Simulation summary

F-covered amorphous SiO2 (4.1 F atoms/nm²), etch step (*O)SiF3 + Cl2(g) → *OCl + SiClF3(g) (Cl2 breaking the last Si-O back bond; once the site has reacted with 2 HF), at a site where one Si atom starts bonded to F at 1.56, F at 1.57, F at 1.57, O at 1.60 Å, 1.45 nm² cell
functional: transition-state theory on RPBE//r2SCAN+rVV10
remark: r2SCAN+rVV10 missed its lab check on barriers; a lower path may exist; one patch of a glass that a learned potential made; one site of one small amorphous model; the surface is metastable, as it has a lower form
log10 of the rate per vacant site in s⁻¹ for barrier crossing from the gas phase, 1 Torr and 25 °C: -52.7
log10 of the rate per vacant site in s⁻¹ for barrier crossing from the gas phase, 1 Torr and 250 °C: -29.3
log10 of the rate per vacant site in s⁻¹ for barrier crossing from the gas phase, 1 Torr and 600 °C: -16.8

Ge(111), with one F on each top Ge atom, etch step (*Ge)2GeF2 + Cl2(g) → (*Ge)GeClF2 + *GeCl (Cl2 breaking the Ge-Ge back bond; once the site has reacted with 1 F2), 1.25 nm² cell
functional: transition-state theory on ωB97M-V//r2SCAN+rVV10
remark: r2SCAN+rVV10 missed its lab check on barriers; a lower path may exist; an adsorbed atom starts beneath the surface; its electronic state is in doubt
log10 of the rate per vacant site in s⁻¹ for barrier crossing from the gas phase, 1 Torr and 25 °C: -18.9
log10 of the rate per vacant site in s⁻¹ for barrier crossing from the gas phase, 1 Torr and 250 °C: -9.7
log10 of the rate per vacant site in s⁻¹ for barrier crossing from the gas phase, 1 Torr and 600 °C: -4.7
log10 k (k in s⁻¹) at 25 °C, starting from the adsorbed state: -12.3
log10 k (k in s⁻¹) at 250 °C, starting from the adsorbed state: -1.8